Simulation summary

Compound; Symmetry; Functional; Magnetic moment per atom [μB per atom]
Ga4GeSb2Te; I-42m; r²SCAN+rVV10; 0.00
Ca2Zn(PO4)2·2H2O; P-1; r²SCAN+rVV10; 0.00
LiBeBO3; P-1, No. 2; r2SCAN meta-GGA; 0.00
NiHg4; Im-3m, No. 229; r2SCAN meta-GGA; 0.00
CsCoF6; R-3m, No. 166; HSE06 hybrid DFT; 0.00
ScIn7; Fm-3m, No. 225; r2SCAN meta-GGA; 0.00
Li8Sb2Te; I4/mmm; r2SCAN meta-GGA; 0.00
hafnium tritelluride; P21/m, No. 11; rev-vdW-DF2; 0.00
Sr3Ga2O6; P21/c, No. 14; r²SCAN0; 0.00
YCl3; C2/m; r²SCAN+rVV10; 0.00
RaLa2Sc2O7; P42/mnm; HSE06 hybrid DFT; 0.00
BaSr7MnTi7O24; R3m; r2SCAN meta-GGA; 0.00